First-principles data

Task: estimate the r2SCAN result for the (100) surface of KPt2 (Fd-3m).
Answer: surface energy 1.03 J m⁻²

Task: estimate the Boltzmann equation in PET-MAD, on a structure that the potential relaxed and DFT didn't result for cubic MgS (Fm-3m) (temperature: 300).
Answer: mean lattice thermal conductivity κ_L at 300 K (BTE, machine learning potential) 17.85 W/m-K, highest principal lattice thermal conductivity at 300 K from the Peierls–Boltzmann equation with a machine-learned force field 17.85 W/m-K, Boltzmann-transport lattice thermal conductivity κ_l along the poorest-conducting direction at 300 K from a machine-learned force field 17.85 W/m-K, ratio of κ_L along the most conductive direction to that along the least conductive at 300 K (Boltzmann transport, ML interatomic potential) 1.00, isotropic average of κ_l at 300 K in the absence of isotopic disorder (MLFF-based Boltzmann transport calculation) 18.81 W/m-K and MLIP-predicted mean relative line width of the phonon modes at 300 K from the Peierls-Boltzmann equation 1.31 %

Task: estimate the r2SCAN result for a (31-2) slab of monoclinic Ho5CuS4 (C2/m).
Answer: E_vac − E_F 2.79 eV

Q: What does r2SCAN give for tetragonal La3Ni2B2N3 (I4/mmm)?
A: The formation energy is -1.15 eV atom⁻¹.

Task: estimate the r2SCAN result for tetragonal Y4In2O (I4/mmm).
Answer: average C_abs/V of a small sphere in water (λ = 400–700 nm) 23.5 μm² per μm³

Task: estimate the PBEsol result for NaZnGe (Imm2).
Answer: Allen–Dynes logarithmic average frequency 8.4 meV, clean-limit London penetration depth 72 nm, clean-limit coherence length 159 nm, relative spread of the superconducting gap Δ_k across the Fermi surface 28 % and product λ⟨ω²⟩ of EPC constant and mean square phonon frequency 100 meV²

Q: What does r2SCAN give for orthorhombic HfVMo (Imma)?
A: The G is 53 GPa and the Young's modulus is 146 GPa.

Q: What does r2SCAN give for a (107) slab of tetragonal Zr2Cu?
A: The E_vac − E_F is 3.72 eV.

Q: What does r2SCAN give for hexagonal HfNiGa (P-62m)?
A: The volume per atom is 15.1 Å³ per atom.

Q: What does r2SCAN give for a (010) slab of orthorhombic BeGeN2 (Pna21)?
A: The surface energy is 2.13 J m⁻².

Q: What does r2SCAN give for orthorhombic Nd11Rh4Cd9 (Cmmm)?
A: The bulk elastic modulus is 60 GPa.

Q: What does r2SCAN give for monoclinic Ca3Ge2P4 (P21/c)?
A: The ρ_calc is 3.17 g/cm³, the decomposition energy (negative if stable) is -41 meV per atom and the E_coh per atom is 4.00 eV atom⁻¹.

Task: estimate the r2SCAN result for wurtz-kesterite Li2ZnSnS4.
Answer: ρ_calc 3.16 g/cm³, decomposition energy (negative if stable) -18 meV per atom and E_coh per atom 3.52 eV atom⁻¹
As measured, Li2ZnSnS4 (phase not stated) has a density of 3.173 g/cm³ (calculated from X-ray cell).

Task: estimate the HSE06 result for AlSb.
Answer: theoretical energy band gap 1.76 eV
Experiment gives it a band gap of 1.6 eV (300 K).

Q: What does r2SCAN give for Ta4Ga2C (Pbam)?
A: The ρ_calc is 13.21 g/cm³, the decomposition energy (negative if stable) is 120 meV per atom, the E_coh per atom is 6.83 eV atom⁻¹ and the DOS at E_F is 0.37 per eV per atom.

Q: What does r2SCAN give for Cs2S2 (Immm)?
A: The magnetic moment is 0.00 Bohr magnetons per atom.

Q: What does r²SCAN with the coupling to phonons give for orthorhombic La2PdCu3 (Fmmm)?
A: The linear specific heat coefficient γ_el (r2SCAN, incl. any SOC correction) is 17.56 mJ/(mol K²).

Task: estimate the r²SCAN+U result for monoclinic NbVO4 (P21/c).
Answer: formation energy -2.81 eV atom⁻¹

Q: What does strained cells' stresses (r²SCAN) give for Be2GeSiP4 (I-4)?
A: The longitudinal modulus M passed to AMSET is 191 GPa.

Task: estimate the r2SCAN result for a (01-13) slab of trigonal Sc4C (P-3m1) (remark: perhaps lowered by a distortion).
Answer: surface energy 1.19 J m⁻²

Task: estimate the r2SCAN result for a (101) slab of orthorhombic In2TiO5 (Pnma).
Answer: ionization energy 6.64 eV

Q: What does r²SCAN+U give for cubic Ba2MnTeO6 (Fm-3m) (remark: without scattering by spins)?
A: The κ_ph,a (300 K, r2SCAN+U BTE) is 5.94 W/m-K, the lattice thermal conductivity along the b axis at 300 K (BTE, r2SCAN+U) is 5.94 W/m-K, the phonon thermal conductivity in the c direction at 300 K from the BTE with r2SCAN+U force constants is 5.94 W/m-K, the maximum directional κ_L at 300 K from the r2SCAN+U phonon Boltzmann transport equation is 5.94 W/m-K and the average κ_L at 300 K without isotope scattering (r2SCAN+U, phonon BTE) is 5.98 W/m-K.

Q: What does r2SCAN give for monoclinic Pt5Ge2 (C2/c)?
A: The G is 55 GPa and the Young's modulus is 150 GPa.

Task: estimate the r2SCAN result for trigonal ScMg2Rh3 (P-3m1).
Answer: r2SCAN square-wire resistivity ρ (w = 8 nm, T = 300 K, any SOC correction included) 17.7 μΩ-cm, τ_Drude (300 K, r2SCAN, SOC-corrected where applicable) 31.4 fs, r2SCAN Ziman electron-phonon resistivity at 77 K, SOC-corrected where applicable 0.66 μΩ-cm, plasma frequency ω_p (r²SCAN, with any spin-orbit correction) 6.04 eV, phonon-limited TCR at 300 K (r2SCAN, including any SOC correction) 0.364 % per K and ratio of the resistivity along the least conductive direction to that along the most conductive 1.05